Calculated properties

When Cl on O's site next to Hf on Zr's site in monoclinic ZrO2 in P21/c (charge 0, spin 1/2, on the O site with 3 Zr at a mean 2.09 Å, about C1 symmetry, nucleus: Zr with 7 O at 2.06 to 2.30 Å, 3.3 Å from the atom with the most spin) is calculated with DFT-HSE06 (remark: hardly checked against measurements for such a metal; much of the isotropic part may be the PAW potential's error; the isotropic part is numerically unsure by about 3 MHz; the orbital term is left out, and may be large; the isotropic part lacks core polarization), the isotropic ⁹¹Zr hyperfine coupling a is 4.51 MHz.
We ran DD-PBE0 on HSE06 geometries on the (F(O)–F(O)) defect complex in ordered Hf0.5Zr0.5O2 in Pc, No. 7 (polar orthorhombic phase, Hf and Zr in alternate (001) planes, charge +1, spin 1/2, on the O site with 1 Hf and 2 Zr at a mean 2.11 Å and the O site with 2 Hf and 1 Zr at a mean 2.11 Å, about C1 symmetry, nucleus: Zr with 5 O at 2.13 to 2.22 Å and 2 F at 2.18 to 2.33 Å, with the most spin) (remark: hardly checked against measurements for such a metal; this charge is never the stable one; much of the isotropic part may be the PAW potential's error; the isotropic part is numerically unsure by about 3 MHz; the orbital term is left out, and may be large; the isotropic part lacks core polarization) and found that its isotropic ⁹¹Zr hyperfine coupling a is 100 MHz.